Q: What does DFT-LDA give for Pb$_3$SnS$_4$ (No. 221) (remark: doubtful: the cell and its end members may not have kept one structure)?
A: The excess enthalpy over a mechanical mixture of Fm$\bar{3}$m PbS and Fm$\bar{3}$m SnS is 3.086 meV/atom.